First-principles data

When a (21-31) slab of CoZn3Ga (R-3m) (non-spin-polarized) is calculated with r2SCAN (remark: may be polar), the surface formation energy is 1.46 J/m2.
When a (120) slab of Ta2NbCo3Si3 (Pnma) (non-spin-polarized) is calculated with r2SCAN, the surface formation energy is 2.98 J/m2.